Simulation summary

Ba7Al13 (P-3m1), r2SCAN structure; r2SCAN + Boltzmann transport with a constant mean free path (remark: this method missed its lab check; so anisotropic that a polycrystal's value can lie far from the mean); apparent carrier concentration from the magnitude of the mean Hall coefficient at 295 K 0.994 ×10²² cm⁻³; Hall mobility at 295 K normalized to a 1 nm mean free path 1.94 cm²/Vs
Cd3Y (No. 225), DFT-r2SCAN optimised crystal structure; r2SCAN + Boltzmann transport with a constant mean free path (remark: this method missed its lab check); apparent carrier concentration from the magnitude of the mean Hall coefficient at 295 K 1.46 ×10²² cm⁻³; Hall mobility at 295 K normalized to a 1 nm mean free path 2.77 cm²/Vs
Ba2Nb5O9 (P4/mmm), r2SCAN structure; r2SCAN+SOC + Boltzmann transport with a constant mean free path (remark: the same calculation in r2SCAN missed its lab check; so anisotropic that a polycrystal's value can lie far from the mean); apparent carrier concentration from the magnitude of the mean Hall coefficient at 295 K 1.85 ×10²² cm⁻³; Hall mobility at 295 K normalized to a 1 nm mean free path 1.11 cm²/Vs
SnTi2C MAX phase (No. 194), DFT-r2SCAN optimised crystal structure; PBEsol + Boltzmann transport with a constant mean free path (remark: the same calculation in r2SCAN missed its lab check; so anisotropic that a polycrystal's value can lie far from the mean); apparent carrier concentration from the magnitude of the mean Hall coefficient at 295 K 3.75 ×10²² cm⁻³; Hall mobility at 295 K normalized to a 1 nm mean free path 1.25 cm²/Vs
Tl11Cd2Cs5 (No. 38), geometry optimized at the r²SCAN level, axis convention a < c < b; PBEsol + Boltzmann transport with a constant mean free path (remark: the same calculation in r2SCAN missed its lab check; so anisotropic that a polycrystal's value can lie far from the mean); apparent carrier concentration from the magnitude of the mean Hall coefficient at 295 K 0.177 ×10²² cm⁻³; Hall mobility at 295 K normalized to a 1 nm mean free path 5.79 cm²/Vs
Cu2LiGe (No. 225), DFT-r2SCAN optimised crystal structure; LAK + Boltzmann transport with a constant mean free path (remark: the same calculation in r2SCAN missed its lab check); apparent carrier concentration from the magnitude of the mean Hall coefficient at 295 K 3.80 ×10²² cm⁻³; Hall mobility at 295 K normalized to a 1 nm mean free path 1.75 cm²/Vs
Ga2Li3 (No. 166), DFT-r2SCAN optimised crystal structure; HSE06 + Boltzmann transport with a constant mean free path (remark: the same calculation in r2SCAN missed its lab check); apparent carrier concentration from the magnitude of the mean Hall coefficient at 295 K 1.94 ×10²² cm⁻³; Hall mobility at 295 K normalized to a 1 nm mean free path 2.07 cm²/Vs
CsCl-type RuZr, DFT-r2SCAN optimised crystal structure; PBEsol + Boltzmann transport with a constant mean free path (remark: the same calculation in r2SCAN missed its lab check); apparent carrier concentration from the magnitude of the mean Hall coefficient at 295 K 3.37 ×10²² cm⁻³; Hall mobility at 295 K normalized to a 1 nm mean free path 1.10 cm²/Vs
θ-TaN, DFT-r2SCAN optimised crystal structure; LAK + Boltzmann transport with a constant mean free path (remark: the same calculation in r2SCAN missed its lab check; its Fermi surface is small, so slight doping could change this greatly); apparent carrier concentration from the magnitude of the mean Hall coefficient at 295 K 0.0569 ×10²² cm⁻³; Hall mobility at 295 K normalized to a 1 nm mean free path 3.74 cm²/Vs
LaNi2Si (R-3m), r2SCAN structure; r2SCAN + Boltzmann transport with a constant mean free path (remark: this method missed its lab check; so anisotropic that a polycrystal's value can lie far from the mean); apparent carrier concentration from the magnitude of the mean Hall coefficient at 295 K 2.40 ×10²² cm⁻³; Hall mobility at 295 K normalized to a 1 nm mean free path 2.21 cm²/Vs
Ta2Se8I (I422), r2SCAN structure; LAK + Boltzmann transport with a constant mean free path (remark: the same calculation in r2SCAN missed its lab check; without dispersion, so weakly bound layers or chains may lie too far apart; the mean Hall coefficient's sign depends on the scattering that is assumed; may not be converged; so anisotropic that a polycrystal's value can lie far from the mean; numerically unsure, as it hardly conducts in one direction); apparent carrier concentration from the magnitude of the mean Hall coefficient at 295 K 0.0582 ×10²² cm⁻³
YCu4In (F-43m), r2SCAN structure; r2SCAN+SOC + Boltzmann transport with a constant mean free path (remark: the same calculation in r2SCAN missed its lab check; its Fermi surface is small, so slight doping could change this greatly); apparent carrier concentration from the magnitude of the mean Hall coefficient at 295 K 1.57 ×10²² cm⁻³; Hall mobility at 295 K normalized to a 1 nm mean free path 0.153 cm²/Vs